DFT results

Q: What does RPBE//r2SCAN+rVV10 give for the etch step (*Ge)2(*SiF)GeF → the surface without it + GeF2(g) (GeF2 leaving, with its neighbour's F; once the site has reacted with 1 F2) on clean Si0.5Ge0.5(100) p(2×2) with asymmetric dimers (lateral cell size: 1.22 nm²) (remark: r2SCAN+rVV10 missed its lab check on barriers; for the first to leave a perfect terrace; it's only for a move to another site; one random arrangement of the alloy; other bonds change too; the saddle covers only part of the step; the saddle may be that of another motion)?
A: The kinetic barrier is 3.16 eV, the reverse barrier from an intermediate is 0.66 eV and the ΔE_overall (maximum of later-state minus earlier-state energy, incl. desorption) is 3.37 eV.